compound & space group & case & theory & remark & result \\
\hline
chalcopyrite ZnGeAs2 & #122 & Rh_Zn center, 1 in every 8 substituted & r²SCAN & - & unit-cell parameter a 5.701 Å; cell length c 11.09 Å; average nearest-neighbor distance at the 4-coordinate dopant site 2.358 Å; ΔV/V (per-atom volumes) -0.049 % \\
Sn2TiO4 & P42/mbc & Te substituting for Ti, 1 in 4 & PBEsol & - & unit-cell parameter a 8.518 Å; cell length c 6.138 Å; average nearest-neighbor distance at the 6-coordinate dopant site 2.175 Å; ΔV/V (per-atom volumes) 4.743 % \\
stannite Cu2CdGeSe4 & I-42m & Bi substituting for Se, 1 in 16 & r²SCAN & - & unit-cell parameter a 5.787 Å; cell length c 11.23 Å; average nearest-neighbor distance at the 4-coordinate dopant site 2.688 Å; ΔV/V (per-atom volumes) 1.830 % \\
MnRh intermetallic & #221 & Au_Rh center, 1 in every 16 substituted & PBEsol & - & unit-cell parameter a 3.001 Å; average nearest-neighbor distance at the 8-coordinate dopant site 2.647 Å; ΔV/V (per-atom volumes) 1.365 % \\
15R-ZnS & - & Sb_Zn center (site 2 of 5), 5% Sb doping & r²SCAN & - & unit-cell parameter a 3.820 Å; cell length c 47.66 Å; average nearest-neighbor distance at the 4-coordinate dopant site 2.694 Å; ΔV/V (per-atom volumes) 2.521 % \\
pyrite-type PdN2 & - & Sb_Pd center, 1 in every 8 substituted & r²SCAN & doubtful: the k-mesh, or the interpolation on it, may be too coarse & unit-cell parameter a 4.958 Å; average nearest-neighbor distance at the 6-coordinate dopant site 2.219 Å; ΔV/V (per-atom volumes) -5.364 % \\
Bi2Se3 & P21/m & - & r²SCAN & - & unit-cell parameter a 7.389 Å; b-axis length 4.162 Å; cell length c 10.38 Å \\
ordered Si0.5Ge0.5 & #146 & - & r²SCAN & - & unit-cell parameter a 6.764 Å; cell length c 19.38 Å \\
MoSi2-type Au2Al & #139 & Pd_Al center, 1 in every 9 substituted & r²SCAN & - & unit-cell parameter a 3.281 Å; cell length c 9.152 Å; average nearest-neighbor distance at the 14-coordinate dopant site 2.948 Å; ΔV/V (per-atom volumes) 0.250 % \\
tungsten boride (WB) & #15 & In_W center, 1 in every 14 substituted & r²SCAN & - & unit-cell parameter a 3.199 Å; b-axis length 8.505 Å; cell length c 3.090 Å; average nearest-neighbor distance at the 7-coordinate dopant site 2.462 Å; ΔV/V (per-atom volumes) 1.619 % \\
Ca2AgIn & Fm-3m & Au substituting for Ag, 1 in 8 & r²SCAN & - & unit-cell parameter a 7.528 Å; average nearest-neighbor distance at the 8-coordinate dopant site 3.211 Å; ΔV/V (per-atom volumes) -0.441 % \\
Sc3Ir2Co intermetallic & #164 & - & r²SCAN & - & unit-cell parameter a 4.520 Å; cell length c 11.07 Å \\
Ta2Pd3 intermetallic & #139 & Nb_Ta center, 1 in every 10 substituted & r²SCAN & - & unit-cell parameter a 2.821 Å; cell length c 19.94 Å; average nearest-neighbor distance at the 12-coordinate dopant site 2.817 Å; ΔV/V (per-atom volumes) 0.015 % \\
MgPrNi4 & F-43m & - & PBEsol & - & unit-cell parameter a 6.921 Å \\
ZrVB4 & P6/mmm & Y substituting for Zr, 1 in 4 & r²SCAN & - & unit-cell parameter a 3.083 Å; cell length c 6.677 Å; average nearest-neighbor distance at the 12-coordinate dopant site 2.571 Å; ΔV/V (per-atom volumes) 1.753 % \\
SrPtZn intermetallic & #189 & - & r²SCAN & - & unit-cell parameter a 7.333 Å; cell length c 4.228 Å; crystal density 8.809 g/cm^3; average nearest-neighbor distance 2.864 Å; minimum atomic pair distance r_min 2.709 Å \\
barium yttrium palladium antimonide (Ba2YPd3Sb4) & #21 & Ag_Pd center (4-fold site), 1 in every 9 substituted & r²SCAN & - & unit-cell parameter a 6.759 Å; b-axis length 6.749 Å; cell length c 11.81 Å; average nearest-neighbor distance at the 4-coordinate dopant site 3.016 Å; ΔV/V (per-atom volumes) 0.983 % \\
Yb4As3 & I-43d & Sr substituting for Yb, 1 in 16 & r²SCAN & - & unit-cell parameter a 8.816 Å; average nearest-neighbor distance at the 9-coordinate dopant site 3.211 Å; ΔV/V (per-atom volumes) 1.593 % \\
rock-salt InTe & - & Be_In center, 1 in every 16 substituted & r²SCAN & - & unit-cell parameter a 6.225 Å; average nearest-neighbor distance at the 6-coordinate dopant site 2.967 Å; ΔV/V (per-atom volumes) -0.168 % \\
ordered Hf0.2Zr0.8N & #139 & Nb_Zr center (site 2 of 2), 12.5% Nb doping & r²SCAN & - & unit-cell parameter a 3.216 Å; cell length c 22.86 Å; average nearest-neighbor distance at the 6-coordinate dopant site 2.283 Å; ΔV/V (per-atom volumes) -1.117 % \\
indium gallium phosphide (InGa2P3) & #5 & - & r²SCAN & - & unit-cell parameter a 12.48 Å; b-axis length 5.601 Å; cell length c 7.931 Å \\
Zr5TiZn6 intermetallic & #65 & - & r²SCAN & - & unit-cell parameter a 4.650 Å; b-axis length 13.95 Å; cell length c 6.601 Å; crystal density 6.952 g/cm^3; average nearest-neighbor distance 2.806 Å; minimum atomic pair distance r_min 2.764 Å \\
ordered In0.625Ga0.375Te0.25Se0.75 & #156 & As_Te center (next to 3 In), 1 in every 6 substituted & r2SCAN+D3(BJ) & - & unit-cell parameter a 3.986 Å; cell length c 33.33 Å; average nearest-neighbor distance at the 3-coordinate dopant site 2.586 Å; ΔV/V (per-atom volumes) -1.344 % \\
lanthanum yttrium oxide (LaYO2) & #166 & Hf_Y center, 1 in every 7 substituted & PBEsol & - & unit-cell parameter a 3.816 Å; cell length c 19.16 Å; average nearest-neighbor distance at the 2-coordinate dopant site 2.010 Å; ΔV/V (per-atom volumes) -0.952 % \\